formula & symmetry & theory & remark & calculated band gap [eV] \\
\hline
Mo$_3$Li$_2$S$_4$ & P$\bar{1}$, no. 2 & r2SCAN & - & 1.51 \\
Pt2SnGe & P-6m2 & r2SCAN & - & 0.00 \\
NaCsSiAs$_2$ & Fddd, no. 70 & HSE06 & - & 1.94 \\
MgCrVO4 & Imma & HSE06 & - & 2.66 \\
Ni$_8$Co$_3$Mo & R$\bar{3}$m, no. 166 & r2SCAN & - & 0.00 \\
LiSm2Ni2 & P4/mbm & PBEsol & 4f levels left out & 0.00 \\
Sc$_2$LiNaTe$_4$ & P3m1, no. 156 & HSE06 & - & 0.48 \\
VGa3 & I4/mmm & HSE06 & - & 0.00 \\
SnZn$_{13}$Bi$_2$O$_8$F$_{24}$ & P2/m, no. 10 & r2SCAN+rVV10 & - & 0.19 \\
PbGe24Si11O72 & P1 & HSE06 & - & 4.56 \\
CdMgTe$_2$ & R32, no. 155 & r2SCAN+rVV10 & - & 1.78 \\
Cd$_2$TlNaTe$_4$ & I$\bar{4}$2m, no. 121 & DD-r2SCANH with spin-orbit coupling & - & 1.28 \\
Ga$_2$RhMg & Cmcm, no. 63 & r2SCAN & - & 0.00 \\
In$_5$NaSe$_8$ & F$\bar{4}$3m, no. 216 & HSE06 & - & 0.45 \\
In(HF)(HF2)F2 & P-1 & optB86b-vdW & - & 5.02 \\
ordered Na$_{0.5}$Li$_{0.5}$Te$_{0.5}$S$_{1.5}$ & P2$_{1}$/c, No. 14 & HSE06 & - & 2.29 \\